First-principles data

t-phase HfO2 (P42/nmc) with 6.25% Sc (cation-site basis) and 1.56% compensating O vacancies (O-site basis), clamped to the polar phase's (001) plane at -2% biaxial strain, in its own lowest orientation, one quasi-random Hf30Sc2O63 cell by r2SCAN meta-GGA (remark: not checked against measurements) → shortest cell edge in the pseudocubic setting 4.929 Å, intermediate-length cell edge in the pseudocubic setting 5.099 Å, length of the longest pseudocubic cell edge 5.135 Å
antipolar o-Hf0.5Zr0.5O2 (Pbca), clamped to the polar phase's (001) plane at +1% biaxial strain, in its own lowest orientation, one quasi-random Hf16Zr16O64 cell by r2SCAN meta-GGA (remark: not checked against measurements) → shortest cell edge in the pseudocubic setting 4.988 Å, intermediate-length cell edge in the pseudocubic setting 5.101 Å, length of the longest pseudocubic cell edge 5.319 Å
calcium-doped ZrO2 in the polar Pca2_1 phase, Ca on 3.12% of cation sites with compensating V_O on 1.56% of O sites, clamped to the polar phase's (111) plane at +1% biaxial strain, in its own lowest orientation, one quasi-random Zr31CaO63 cell by r2SCAN+rVV10 (remark: not checked against measurements) → shortest cell edge in the pseudocubic setting 5.087 Å, intermediate-length cell edge in the pseudocubic setting 5.117 Å, length of the longest pseudocubic cell edge 5.295 Å
monoclinic (P21/c) Hf0.5Zr0.5O2 with Se on 3.12% of the anion sites, stress-free, one quasi-random Hf16Zr16O62Se2 cell by DFT (PBEsol) (remark: not checked against measurements) → shortest cell edge in the pseudocubic setting 5.144 Å, intermediate-length cell edge in the pseudocubic setting 5.250 Å, length of the longest pseudocubic cell edge 5.253 Å
t-phase ZrO2 (P42/nmc) with 12.5% Fe (cation-site basis) and 3.12% compensating O vacancies (O-site basis), stress-free, one quasi-random Zr28Fe4O62 cell by r2SCAN+rVV10 (remark: not checked against measurements; the tetragonal cell is distorted, and is tetragonal only on average) → shortest cell edge in the pseudocubic setting 5.068 Å, intermediate-length cell edge in the pseudocubic setting 5.106 Å, length of the longest pseudocubic cell edge 5.149 Å
monoclinic (P21/c) HfO2 with Ca on 6.25% of the cation sites and compensating vacancies on 3.12% of the O sites, clamped to the polar phase's (001) plane at -2% biaxial strain, in its own lowest orientation, one quasi-random Hf30Ca2O62 cell by r2SCAN meta-GGA (remark: not checked against measurements) → shortest cell edge in the pseudocubic setting 4.933 Å, intermediate-length cell edge in the pseudocubic setting 5.152 Å, length of the longest pseudocubic cell edge 5.391 Å
undoped tetragonal HfO2 (P42/nmc) with charge-uncompensated vacancies on 3.12% of O sites, clamped to the polar phase's (001) plane at 0% biaxial strain, in its own lowest orientation, Hf32O62 cell by DFT (PBEsol) (remark: not checked against measurements; the tetragonal cell has distorted in this method) → shortest cell edge in the pseudocubic setting 5.014 Å, intermediate-length cell edge in the pseudocubic setting 5.074 Å, length of the longest pseudocubic cell edge 5.227 Å
P21/c-HfO2, clamped to the polar phase's (001) plane at -1% biaxial strain, in its own lowest orientation by r2SCAN meta-GGA (remark: not checked against measurements) → shortest cell edge in the pseudocubic setting 4.980 Å, intermediate-length cell edge in the pseudocubic setting 5.194 Å, length of the longest pseudocubic cell edge 5.317 Å
nitrogen-doped t-ZrO2 (P42/nmc), anion-site dopant fraction 3.12%, compensating oxygen-vacancy fraction 1.56% of O sites, stress-free, Zr32O61N2 cell by DFT (PBEsol) (remark: not checked against measurements) → shortest cell edge in the pseudocubic setting 5.072 Å, intermediate-length cell edge in the pseudocubic setting 5.076 Å, length of the longest pseudocubic cell edge 5.159 Å
t-phase Hf0.5Zr0.5O2 (P42/nmc) with 3.12% Ca (cation-site basis) and 1.56% compensating O vacancies (O-site basis), clamped to the polar phase's (111) plane at -2% biaxial strain, in its own lowest orientation, one quasi-random Zr16Hf15CaO63 cell by r2SCAN+rVV10 (remark: not checked against measurements; the tetragonal cell is distorted, and is tetragonal only on average) → shortest cell edge in the pseudocubic setting 5.084 Å, intermediate-length cell edge in the pseudocubic setting 5.097 Å, length of the longest pseudocubic cell edge 5.133 Å
t-phase ZrO2 (P42/nmc) with 6.25% Y (cation-site basis) and 1.56% compensating O vacancies (O-site basis), clamped to the polar phase's (001) plane at +2% biaxial strain, in its own lowest orientation, one quasi-random Zr30Y2O63 cell by DFT-LDA (remark: not checked against measurements; the tetragonal cell is distorted, and is tetragonal only on average) → shortest cell edge in the pseudocubic setting 5.040 Å, intermediate-length cell edge in the pseudocubic setting 5.132 Å, length of the longest pseudocubic cell edge 5.325 Å
tetragonal (P42/nmc) HfO2 with La on 6.25% of the cation sites and Ta on 6.25% of the cation sites, clamped to the polar phase's (001) plane at 0% biaxial strain, in its own lowest orientation, one quasi-random Hf28La2Ta2O64 cell by r2SCAN meta-GGA (remark: not checked against measurements; the tetragonal cell is distorted, and is tetragonal only on average) → shortest cell edge in the pseudocubic setting 5.070 Å, intermediate-length cell edge in the pseudocubic setting 5.121 Å, length of the longest pseudocubic cell edge 5.274 Å